DFT results

Ba$_2$IrO$_4$ [P2/m, no. 10] | r²SCAN | density 6.529 g/cm³ | mean distance to the nearest neighbour 2.197 Å | lattice constant a 6.226 Å | lattice constant b 3.410 Å | lattice constant c 6.360 Å | β of the conventional cell 90.68 °
Mg$_5$Sn$_2$ [C2/m, no. 12], same cell size and shape as In$_5$Sn$_2$ | GAM (remark: doubtful) | density of states within about 0.2 eV of the Fermi level 0.451 states/eV per atom
CaS$_2$Sn [P4/nmm, no. 129], initialized as orthorhombic Pmn2_1 | r²SCAN | volume 24.1 Å³/atom
AlRhH6 [R-3m] | PBEsol (remark: without LO-TO splitting) | top optical phonon 1972 cm-1